Formula; Space group; Case; Functional; Remark; Result
O8 Si1 Sn1 Zn4; I-4, #82; -; SevenNet-0 (machine-learned potential); -; "shear modulus (VRH average) 31.08 GPa; E_Hill 85.30 GPa; stiffness matrix element C11 133.2 GPa; stiffness matrix element C12 98.11 GPa; stiffness matrix element C13 98.54 GPa; stiffness matrix element C33 145.2 GPa"
Ga1 In1 S2; -; atomically thin sheet, isotropic in-plane strain of -1%; GGA-PBEsol; doubtful; ionisation energy 6.23 eV
Na6 Sn2 Zn1; C2/m, #12; (010) plane strained biaxially by -2.4%; SCAN; -; density of states N(E) averaged over approximately EF ± 0.2 eV 0.053 states/eV per atom
Al7 Ga1 N4 P4; Pm, #6; at a pressure of 6 GPa; GGA-PBEsol; -; "lattice parameter a 5.890 Å; b-axis lattice constant 3.417 Å; unit-cell parameter c 11.32 Å; ρ 3.196 g/cm³; average nearest-neighbor distance 2.024 Å; distance from phosphorus to the closest atom in its first coordination shell 2.205 Å"